DFT results

Formula & System & Functional & Remark & Em (long-range, from the deepest site), q = +1 [eV] \\
\hline
hydrogen interstitial (H_i) in a-In-Ga-Zn-O with In:Ga:Zn = 5:1:6 & realization no. 6 of the 162-atom cell & HSE06 & a learned potential made the glass; the activation energy is too high, to judge by measurements & 1.01 \\
interstitial H in amorphous In2O3 (in cells of 150 atoms) & realization no. 4 of the 150-atom cell & r2SCAN & a learned potential made the glass; the activation energy is too high, to judge by measurements on In-Ga-Zn oxides & 1.28 \\
hydrogen interstitial (H_i) in a-In-Ga-Zn-O with In:Ga:Zn = 3:1:2 & realization no. 2 of the 168-atom cell & HISS & a learned potential made the glass; the activation energy is too high, to judge by measurements & 1.57 \\
hydrogen interstitial (H_i) in amorphous Ga2O3 & realization no. 3 of the 180-atom cell & HSE06 & a learned potential made the glass; the activation energy is too high, to judge by measurements & 1.06 \\
hydrogen interstitial (H_i) in a-In-Hf-Zn-O with In:Hf:Zn = 3:1:2 & realization no. 2 of the 145-atom cell & HSE06 (relaxed in HSE06) & a learned potential made the glass; the activation energy is too high, to judge by measurements on In-Ga-Zn oxides & 1.18 \\
hydrogen interstitial (H_i) in a-In-Ga-Zn-O with In:Ga:Zn = 3:1:1 & realization no. 2 of the 168-atom cell & DD-PBE0 & a learned potential made the glass; the activation energy is too high, to judge by measurements & 1.31 \\